| Formula | Space group | Case | measured | Theory | Remark | Magnetic moment per atom [μB/atom] |
|---|---|---|---|---|---|---|
| MnS | R-3m, rhombohedral | +1.2% biaxial strain in the (0001) plane | - | LDA | - | 0.0 |
| NbFeBi | F-43m, cubic | on the lattice of NbFeSb | - | r2SCAN+rVV10 | - | 0.0 |
| SnReSe4 | P3m1, trigonal | at 4 GPa | - | PBE | - | 0.2 |
| Bi2TiFeO6 | Amm2, orthorhombic | -4.5% biaxial strain in the (001) plane, other dimensions held | - | PBE | - | 0.4 |
| CuCrF4 | I4_1md, tetragonal | - | - | r2SCAN | - | 0.5 |
| NiP2F12 | I-42d | - | - | r2SCAN | - | 0.1 |
| FeAs | Fm-3m, cubic | - | - | MS2 | not the ground state | 1.2 |
| Sr2TiRuO6 | P4/mmm, tetragonal | - | - | vdW-DF-cx | doubtful | 0.0 |
| CoPt | Pm-3m, cubic | - | CoPt (tetragonal, P4/mmm): saturation moment per atom = 1.18 μB | r2SCAN | - | 1.2 |
| Sr3CoCrO6 | R-3c, rhombohedral | - | - | r2SCAN | - | 0.3 |
| VSnS4 | P3m1, trigonal | - | - | LDA | - | 0.2 |
| FePt2Ni2 | Imm2, orthorhombic | - | - | r2SCAN+rVV10 | - | 1.1 |
| L12 NiPt3 | Pm-3m, cubic | - | - | WC | not the ground state; doubtful | 0.3 |
| CuZnSn2O6 | R3, rhombohedral | on the lattice of CdZnSn2O6 | - | PBE | - | 0.1 |
| PtFeCo3Ni3 | P4mm, tetragonal | - | - | PBEsol | - | 1.3 |
| CrRuO3 | R3c, rhombohedral | - | - | PBEsol+U | not the ground state | 0.0 |
| Mn3Al | Fm-3m | - | - | PBE | not the ground state | 0.7 |
| NiCo5Pd2 | P3m1, trigonal | - | - | LDA | - | 1.1 |
| TiRhAl2 | I4/mmm, tetragonal | - | - | WC | - | 0.3 |
| Cu2CdSnO4 | P-3m1, trigonal | at 8 GPa | - | r2SCAN | - | 0.1 |
| Ti2Fe3Ga | P6_3/mmc, hexagonal | - | - | PBE | doubtful | 0.5 |
| Cd2MnSeTe2 | Imm2 | -2% biaxial strain in the (001) plane | - | HSE06 | - | 0.8 |
| IrCo2 | P-3m1, trigonal | +0.8% biaxial strain in the (0001) plane | - | PBEsol | - | 1.1 |
| CoPtFe2 | Pmmm, orthorhombic | - | - | PBEsol | - | 1.8 |